AgNbO₃ [Cmcm, #63], conduction electrons
functional: r²SCAN + spin-orbit coupling
Seebeck coefficient α for a doping density of 1e+18/cm³ at 600 K: -640 μV/K
Seebeck coefficient α for a doping density of 1e+19/cm³ at 600 K: -443 μV/K
Seebeck coefficient α for a doping density of 1e+20/cm³ at 600 K: -260 μV/K
Seebeck coefficient α for a doping density of 1e+21/cm³ at 600 K: -110 μV/K

Au₃GeP₇ [P2₁/m, #11], hole carriers
functional: r²SCAN + spin-orbit coupling
remark: The undoped crystal's own electrons and holes change the coefficient by 10 μV/K or more up to 10²⁰ per cm³ at 300 K, up to 10²¹ at 600 K and up to 10²¹ at 900 K, and the second set's often at heavier doping and lower temperature too. Those values hang on the overlap, and on giving electrons and holes the same relaxation time. r2SCAN can close a real gap. HSE06 gives these bands no gap
Seebeck coefficient α for a doping density of 1e+18/cm³ at 600 K: 9 μV/K
Seebeck coefficient α for a doping density of 1e+19/cm³ at 600 K: 10 μV/K
Seebeck coefficient α for a doping density of 1e+20/cm³ at 600 K: 19 μV/K
Seebeck coefficient α for a doping density of 1e+21/cm³ at 600 K: 44 μV/K

Sr₅P₃F [P6₃/mcm, #193], hole carriers
functional: HSE06 + spin-orbit coupling
Seebeck coefficient α for a doping density of 1e+18/cm³ at 600 K: 418 μV/K
Seebeck coefficient α for a doping density of 1e+19/cm³ at 600 K: 227 μV/K
Seebeck coefficient α for a doping density of 1e+20/cm³ at 600 K: 82 μV/K

TmMgSn [I4/mmm], electrons
functional: r²SCAN + spin-orbit coupling
remark: The undoped crystal's own electrons and holes change the coefficient by 10 μV/K or more up to 10²¹ per cm³ at 300 K, up to 10²¹ at 600 K and up to 10²¹ at 900 K, and the second set's often at heavier doping and lower temperature too. Those values, of which some even have their sign reversed, hang on the overlap, and on giving electrons and holes the same relaxation time. r2SCAN can close a real gap. In the DFT code and without spin-orbit coupling, HSE06 gives these bands no gap
Seebeck coefficient α for a doping density of 1e+18/cm³ at 600 K: 4 μV/K
Seebeck coefficient α for a doping density of 1e+19/cm³ at 600 K: 4 μV/K
Seebeck coefficient α for a doping density of 1e+20/cm³ at 600 K: 4 μV/K
Seebeck coefficient α for a doping density of 1e+21/cm³ at 600 K: -2 μV/K

KBO₂ [R3̄c, #167], hole carriers
functional: HSE06 + spin-orbit coupling
Seebeck coefficient α for a doping density of 1e+18/cm³ at 600 K: 746 μV/K
Seebeck coefficient α for a doping density of 1e+19/cm³ at 600 K: 548 μV/K
Seebeck coefficient α for a doping density of 1e+20/cm³ at 600 K: 351 μV/K
Seebeck coefficient α for a doping density of 1e+21/cm³ at 600 K: 160 μV/K

layered LiRhO₂ [R3̄m, #166], hole carriers
functional: r²SCAN + spin-orbit coupling
Seebeck coefficient α for a doping density of 1e+18/cm³ at 600 K: 867 μV/K
Seebeck coefficient α for a doping density of 1e+19/cm³ at 600 K: 669 μV/K
Seebeck coefficient α for a doping density of 1e+20/cm³ at 600 K: 470 μV/K
Seebeck coefficient α for a doping density of 1e+21/cm³ at 600 K: 273 μV/K

AgInTeS [Cc, #9], hole carriers
functional: HSE06 + spin-orbit coupling
Seebeck coefficient α for a doping density of 1e+18/cm³ at 600 K: 575 μV/K
Seebeck coefficient α for a doping density of 1e+19/cm³ at 600 K: 382 μV/K
Seebeck coefficient α for a doping density of 1e+20/cm³ at 600 K: 216 μV/K
Seebeck coefficient α for a doping density of 1e+21/cm³ at 600 K: 101 μV/K

AgPtAsS₂ [Cmc2₁, #36], hole carriers
functional: r²SCAN + spin-orbit coupling
remark: The undoped crystal's own electrons and holes change the coefficient by 10 μV/K or more up to 10¹⁸ per cm³ at 300 K, up to 10¹⁹ at 600 K and up to 10²⁰ at 900 K, and the second set's often at heavier doping and lower temperature too. Those values, of which some even have their sign reversed, hang on the gap, and on giving electrons and holes the same relaxation time. r2SCAN usually makes a gap too narrow. HSE06 gives these bands a gap of 0.69 eV
Seebeck coefficient α for a doping density of 1e+18/cm³ at 600 K: -75 μV/K
Seebeck coefficient α for a doping density of 1e+19/cm³ at 600 K: 125 μV/K
Seebeck coefficient α for a doping density of 1e+20/cm³ at 600 K: 161 μV/K
Seebeck coefficient α for a doping density of 1e+21/cm³ at 600 K: 81 μV/K